Calculated properties

P6₃mc phase of InN with 2.78% of its nitrogen atoms replaced by selenium (8.9×10²⁰ cm⁻³), periodic array of neutral dopants, at the undoped r2SCAN lattice; DFT-r2SCAN (remark: the same calculation in HSE06 missed its lab check); change from spin-orbit coupling in the optical effective mass (undoped host with as many electrons in rigid bands): 0.0 %
InSb (F-43m) with Mg replacing 3.12% of the In atoms (4.5×10²⁰ cm⁻³), periodic array of neutral dopants, at the undoped r2SCAN+rVV10 lattice; DFT-r2SCAN (remark: the same calculation in HSE06 missed its lab check); change from spin-orbit coupling in the optical effective mass (undoped host with as many holes in rigid bands): 25 %